DFT results

O4 Rb4 Th1 [C2/m], F dopant on an O site (F_O)
functional: derived from HSE06, and from a hydrogen-like model (on r2SCAN's band mass), and from the study of a defect (r2SCAN, against HSE06's band edges)
formation energy of the donor in its ionized state for EF at the bottom of the conduction band: 0.97 eV